Compound; Symmetry; Method; Shortest Pd–neighbor distance in the first coordination shell [angstrom]; Longest Pd bond length in the first coordination shell [angstrom]
BaPd2Sn2; #12; r²SCAN; 2.681; 2.997
PdSe2; #14; rVV10; 2.519; 2.525